- Zn2PI, sheet, on the lattice of Zn2PBr: PBEsol average nearest-neighbor distance 2.379 Å, height difference Δz between the highest and lowest atoms 3.800 Å, mean bond length between the I site and its 3 nearest neighbours 2.736 Å
- Zr3SSe5, sheet, on the lattice of Pt3SSe5: PBE average nearest-neighbor distance 2.641 Å, height difference Δz between the highest and lowest atoms 3.261 Å, mean bond length between the Zr site and its 6 nearest neighbours 2.668 Å